Simulation summary

Q: What does r2SCAN+rVV10 give for one O atom on free-standing graphene with a divacancy whose 4 rim atoms are replaced by O (at the penetration transition state) (remark: bonds of the sheet break open; changing places with one of the sheet's atoms may be far easier; changing places with one of the sheet's atoms is probably far easier)?
A: The harmonic wavenumber of the guest with the sheet held still (highest mode) is 1118 cm-1, the harmonic wavenumber of the guest with the sheet held still (2nd highest mode) is 352 cm-1 and the harmonic wavenumber of the guest with the sheet held still (3rd highest mode) is 239 cm-1.

Task: estimate the r2SCAN+rVV10 result for a lone N atom on unsupported graphene having a 21.8° tilt boundary of pentagon-heptagon defects (at the point of landing).
Answer: harmonic wavenumber of the guest with the sheet held still (highest mode) 1027 cm-1, harmonic wavenumber of the guest with the sheet held still (2nd highest mode) 729 cm-1 and harmonic wavenumber of the guest with the sheet held still (3rd highest mode) 375 cm-1